Calculated properties

r²SCAN+rVV10 gives CrBr2 (space group P4_2/mnm, tetragonal) (at a pressure of 3 GPa) a near-Fermi-level density of states (DOS, window half-width ≈ 0.2 eV) of 0.275 states/eV per atom, a spin polarization around the Fermi energy of 100 % and a highest spin moment of any atom of 3.623 μ_B.